Computed values

Formula & System & Functional & Remark & Result \\
\hline
ferroelectric orthorhombic HfO$_2$ & interstitial Ru (Ru$_{i}$) diffusion, path: the lowest for long-range travel along one line, charge +1 & DFT-r2SCAN & a loosely converged saddle; not checked against measurements & E$_{mig}$ 2.49 eV \\
H-terminated Ge(100)-(2×1) (one H per dimer atom) & band of the symmetric C-H stretch of CH3 bonded to N (6 modes per cell) at the reacting site after the step Ge-H* + Hf(NMe2)4 → Ge-Hf(NMe2)3* + HNMe2, supercell cross-section 1.3 nm² & rev-vdW-DF2 & the product may have lower forms & average bond length for the stretching mode 1.109 Å \\
single Re atom on free-standing graphene with a six-atom vacancy (one ring removed) whose 6 edge atoms are each terminated by one F & - & RPBE on r2SCAN+rVV10 geometries & not checked against measurements; a trap on the path costs more to leave & energy barrier for passing through the monolayer from the landing site 1.08 eV \\
α-cristobalite SiO$_2$(101) with 4.9 single Si-OH groups per nm² & reaction O-SiMe3* + BCl3 → O-BCl2* + SiMe3Cl (inhibitor's displacement; following O-H* + SiMe3(NMe2) → O-SiMe3* + HNMe2; the grafted Si is bonded to one O of the surface), periodic surface cell, 1.63 nm² & ωB97M-V//r2SCAN+rVV10 with a CCSD(T) cluster correction & not checked against measurements & E$_{ads}$ of the unreacted molecule (negative = bound) -0.64 eV; net reaction energy including product desorption, from separated reactants to separated products -0.28 eV; reaction energy to the adsorbed product state, referenced to the separated reactants, before desorption -0.84 eV; E$_{des}$ of the gaseous product 0.56 eV \\
clean W(110) surface & reaction nPrCOOH → C4H7O* + O* + H* (in which further bonds part too; nPrCOOH = butanoic acid), simulation cell cross-section 1.13 nm² & optB88-vdW//r2SCAN+rVV10 & r2SCAN+rVV10 missed its lab check on barriers & transition-state level, with the zero of energy at the separated reactants -1.31 eV \\
reaction Al(acac)Cl* → AlCl* + acac* on Al-terminated RuAl(100) & acac: acetylacetonate & harmonic transition-state theory on r2SCAN+rVV10//rev-vdW-DF2 & the same calculation in rev-vdW-DF2 missed its lab check on barriers & decadic logarithm of the forward rate coefficient in s⁻¹ at 200 °C -9.4; decadic logarithm of the forward rate coefficient in s⁻¹ at 300 °C -5.2; decadic logarithm of the forward rate coefficient in s⁻¹ at 400 °C -2.2; log10 k$_b$ (s⁻¹ per site, unit coverages) at 300 °C 13.1 \\
interstitial H in amorphous InGaZnO4 & 168-atom sample no. 4 & HSE06 (relaxed in HSE06) & a learned potential made the glass; the activation energy is too high, to judge by measurements; the highest saddle's energy is only estimated & percolation barrier for migration, referenced to the deepest site, charge +1 1.50 eV \\
superlattice of alternating rutile TiO$_2$ and GeO$_2$ layers in the (100) orientation & alternating 5 and 1 cation planes, relaxed to zero stress, space group P2/m, ideal rutile axes, single-domain response at constant strain and 0 K & DFT (LDA) & the same calculation in r2SCAN+rVV10 missed its lab check; undoped rutile TiO2 comes out much too soft & finite-field dielectric constant along the stacking direction between ±1 MV/cm 61.9; polarization change ΔP$_⊥$ under 1 MV/cm applied normal to the layers 5.40 μC/cm²; dielectric energy density under a field of 1 MV/cm applied normal to the layers 2.69 J/cm³ \\